In4GaAsSb4 (R3m)
functional: r2SCAN+SOC
D(E) averaged from about 0.4 eV below to about 0.4 eV above E_F: 0.036 states/eV per atom

chromium palladium telluride CrPd14Te (P4/mmm, no. 123), neutral vacant Pd site (site 3 of 5), 32-atom cell
functional: r2SCAN
D(E) averaged from about 0.4 eV below to about 0.4 eV above E_F: 1.188 states/eV per atom
spin polarization around the Fermi energy: 23.98 %
max. atomic spin moment m_s: 3.581 Bohr magnetons

manganese aluminum (MnAl) (Pm-3m, no. 221), Ge on the Al site, 1 in 16
functional: r2SCAN+rVV10
D(E) averaged from about 0.4 eV below to about 0.4 eV above E_F: 0.531 states/eV per atom
spin polarization around the Fermi energy: -39.85 %
net spin magnetisation per cell: 51.39 Bohr magnetons
max. atomic spin moment m_s: 3.332 Bohr magnetons

Sc4TaPN4 (Immm, no. 71)
functional: r2SCAN
D(E) averaged from about 0.4 eV below to about 0.4 eV above E_F: 0.201 states/eV per atom
ΔE_mix vs. Immm Sc4TaN5 and Immm Sc4TaP5: 182.3 meV atom⁻¹

zirconium niobium nitride Zr3Nb4N7 (Cm, no. 8), neutral vacant Zr site (site 2 of 3), 42-atom cell
functional: vdW-DF-cx
D(E) averaged from about 0.4 eV below to about 0.4 eV above E_F: 0.259 states/eV per atom

intermetallic NbFe8Al3 (P3m1, no. 156), neutral Nb antisite on the Al site (next to 3 Al, 12 Fe and 1 Nb), 36-atom cell
functional: r2SCAN
D(E) averaged from about 0.4 eV below to about 0.4 eV above E_F: 0.653 states/eV per atom
spin polarization around the Fermi energy: -11.26 %
net spin magnetisation per cell: 49.29 Bohr magnetons
max. atomic spin moment m_s: 2.445 Bohr magnetons

infinite-layer SrCuO2 (P4/mmm, no. 123), Si on the Cu site, 25% Si
functional: r2SCAN
D(E) averaged from about 0.4 eV below to about 0.4 eV above E_F: 0.373 states/eV per atom

zirconium titanium niobium nitride Zr4Ti2NbN7 (R-3m, no. 166)
functional: HSE06
D(E) averaged from about 0.4 eV below to about 0.4 eV above E_F: 0.310 states/eV per atom

1T-zirconium(IV) telluride (P-3m1, no. 164), Pd on the Zr site, 1 in 9
functional: vdW-DF-cx
D(E) averaged from about 0.4 eV below to about 0.4 eV above E_F: 0.378 states/eV per atom

Zr5Pb3 (P63/mcm)
functional: r2SCAN+SOC
D(E) averaged from about 0.4 eV below to about 0.4 eV above E_F: 0.649 states/eV per atom

intermetallic Hf3Zr3CoAl2 (P-62m, no. 189)
functional: mBEEF
D(E) averaged from about 0.4 eV below to about 0.4 eV above E_F: 0.931 states/eV per atom

intermetallic MgSc2Pt2 (P4/mbm, no. 127)
functional: revTPSS
D(E) averaged from about 0.4 eV below to about 0.4 eV above E_F: 0.725 states/eV per atom